DFT (r2SCAN) gives YMn2C2 (space group Fddd) an electronic density of states at the Fermi level N(EF) of 0.40 per eV per atom.

r2SCAN+rVV10 gives Fr2NaYbCl6 (space group Fm-3m) an average partial charge on francium by Bader partitioning of 0.89 e, an average partial charge on sodium by Bader partitioning of 0.88 e, an average partial charge on ytterbium by Bader partitioning of 2.06 e and an average partial charge on chlorine by Bader partitioning of -0.79 e.

DFT (r2SCAN) gives Pd4AuSb (space group C2/m) a density of states at the Fermi level with spin-orbit coupling of 0.46 per eV per atom.

r2SCAN+rVV10 gives PtH2Cl6 (space group C2/c) a main component Vzz of the EFG tensor at H of 2.27 ×10²¹ V/m², a hydrogen electric field gradient (EFG) asymmetry parameter of 0.01, a H quadrupolar coupling magnitude of 0.157 MHz and a highest H NQR frequency of 0.118 MHz.

DFT (r2SCAN) predicts that Y4ZrAl5 (space group P4/mmm) has an interband contribution to ε2 at 0.5 eV of 19, an interband contribution to ε2 at 0.75 eV of 20, an interband contribution to ε2 at 1 eV of 25, an interband contribution to ε2 at 1.25 eV of 30, an interband contribution to ε2 at 1.5 eV of 35 and an interband contribution to ε2 at 2 eV of 29.

DFT (r2SCAN) predicts that GeSi2O6 (space group C2/c) has a calculated direct band gap of 5.61 eV.

r2SCAN+U gives Ca2CuF6 (space group Cmce) a calculated band gap of 3.74 eV.

r2SCAN+rVV10 gives Rb3Tl3CaCl8 (space group R-3m) a ΔEf of -1.94 eV per atom.